1. monoclinic Mg$_2$HfO$_4$(100) slab [C2/m, no. 12], 5.3 Å thick layer: SevenNet-0 (machine-learned potential) surface energy 0.68 J/m2